Compound; Symmetry; Case; Theory; Remark; Result
TaCrB4; P6/mmm; -; DFT-r2SCAN; -; "mean Bader basin volume (Ta) 11.2 Å³; mean Bader basin volume (Cr) 8.5 Å³; mean Bader basin volume (B) 7.9 Å³"
Tutton salt Cs2Mg(SeO4)2·6H2O; -; -; DFT-r2SCAN; -; "bulk over shear modulus 2.88; longitudinal sound speed 3.47 km/s; transverse sound speed 1.69 km/s; mean sound speed 1.90 km/s; Debye temperature 245 K; minimum lattice thermal conductivity 0.71 W/(m K)"
Zn2MnN3; Cmc21; -; DFT-HSE06; -; theoretical band gap 1.48 eV
orthorhombic Cu4ScY2Ge2Si2; Immm, orthorhombic; -; DFT-r2SCAN; metallic, and in good metals electrons carry most of the heat; "bulk over shear modulus 1.40; longitudinal sound speed 5.99 km/s; transverse sound speed 3.62 km/s; mean sound speed 4.00 km/s; Debye temperature 468 K; minimum lattice thermal conductivity 1.1 W/(m K)"
orthorhombic Ba5As2PO; Cmc21, orthorhombic; -; DFT-HSE06; -; theoretical least direct gap 0.85 eV
monoclinic Sn3MgBa2; Cm, monoclinic; recoil-free γ-ray resonance absorption by tin-119; DFT-r2SCAN; -; mean isomer shift against CaSnO3 or SnO2 2.03 mm/s
Zr4Ru3Pd; Pmmm; -; DFT-r2SCAN; -; "interband ε2 (3 eV) 16; interband ε2 (5 eV) 13"
hexagonal AuNiBa2As2; P-6m2, hexagonal; -; r2SCAN+rVV10; -; "states at the Fermi level per eV per atom of its element (Ba 5d) 0.15; states at the Fermi level per eV per atom of its element (Ni 3d) 1.24; states at the Fermi level per eV per atom of its element (Au 5d) 0.062; states at the Fermi level per eV per atom of its element (As 4s) 0.011; states at the Fermi level per eV per atom of its element (As 4p) 0.34"